Compound	Symmetry	Case	Method	Remark	Result
BaIr2As2	I4/mmm	-	r2SCAN	-	density of states within about 0.2 eV of the Fermi energy 0.514 states/eV per atom
cubic ZnCoRuTa	F-43m	-	PBEsol	-	density of states within about 0.2 eV of the Fermi energy 0.163 states/eV per atom; average electron speed at the Fermi level 3.622 10⁵ m/s; Voigt–Reuss–Hill shear modulus 100.3 GPa; VRH Young's modulus 264.4 GPa; C11 344.2 GPa; C12 189.3 GPa
hexagonal SnPt2Y	P6_3/mmc	(10-10)-oriented surface, 3.9 Å thick	r²SCAN+rVV10+SOC	-	density of states within about 0.2 eV of the Fermi energy 0.652 states/eV per atom
hexagonal Al3CuNb2	P6_3/mmc	(10-10)-oriented surface, 8.8 Å thick	PBEsol	-	density of states within about 0.2 eV of the Fermi energy 0.625 states/eV per atom
orthorhombic Ga2CoZr	Cmcm	-	r²SCAN+rVV10	-	density of states within about 0.2 eV of the Fermi energy 0.463 states/eV per atom
orthorhombic CuPt3Mn	Cmcm	(001)-oriented surface, 5.8 Å thick	PBEsol	not the ground state	density of states within about 0.2 eV of the Fermi energy 0.878 states/eV per atom; spin polarization around the Fermi energy 12.29 %; largest single-site spin moment (m_max) 3.968 Bohr magnetons
trigonal Y3Sb2S	P-3m1	-	r²SCAN+D3(BJ)	-	density of states within about 0.2 eV of the Fermi energy 0.272 states/eV per atom
orthorhombic NiCoTi2Si2	Pmc2_1	(010)-oriented surface, 20.7 Å thick	HISS	-	density of states within about 0.2 eV of the Fermi energy 0.389 states/eV per atom